First-principles data

4H-SiC, substitutional Zn impurity at the Si site (ZnSi), 4H, charge state -1, S = 1/2, hexagonal Si site, approximately Cs symmetry by r²SCAN on HSE06 geometries → sum of C atomic spin populations 0.89 electrons, sum of Si atomic spin populations 0.04 electrons, sum of Zn atomic spin populations 0.08 electrons